First-principles data

Calculations on C7H5NO5 [P-1] with DD-r2SCANH yield a calculated electronic band gap of 5.15 eV.
With r²SCAN, we obtain for Co2TaTi [P2_1/m] a density ρ of 10.61 g cm⁻³, a mean nearest-neighbour (NN) spacing of 2.511 Å, an a-axis lattice constant of 4.984 Å, a cell parameter along the b axis of 4.017 Å, a lattice constant c of 5.777 Å and a conventional-cell β of 110.2 degrees.